At the HSE06 hybrid DFT level, a Ge dangling bond (backed by two Ge and one O) with B in place of the Ge near the interface of HfO2 on Ge(001) (0.3 Å into the Ge from interface 2, the lower (001) face of Ge against HfO2) (remark: one site in one model; this method missed its lab check) shows an isotropic B-11 hyperfine coupling of the atom with the most spin (charge state -2) of 185.9 MHz.